Calculated properties

compound & symmetry & system & functional & remark & DFT-r2SCAN transition-state energy for bond cleavage in H₂ [eV] \\
\hline
Fe5Ni7 & P4/mmm & (113) surface & DFT-r2SCAN & on (113), next to Ni, at a higher saddle than the lowest, with the bond at 1.09 Å & -0.36 \\
orthorhombic FeSiB(131) surface & #63 & - & DFT-r2SCAN & on (131), next to Fe & 0.13 \\
rhombohedral BaPb₃Bi(0001) surface & #160 & - & DFT-r2SCAN & on the second side of (0001), next to Ba and Pb, at a higher saddle than the lowest, with the bond at 0.88 Å & 1.31 \\
cubic Hf₆In₂N(111) surface & #225 & - & DFT-r2SCAN & on (111), next to Hf, at a higher saddle than the lowest, with the bond at 1.08 Å & -0.46 \\
orthorhombic CeTe₂S(010) surface & #63 & - & DFT-r2SCAN & on (010), next to Te, at a higher saddle than the lowest, with the bond at 0.97 Å & 2.37 \\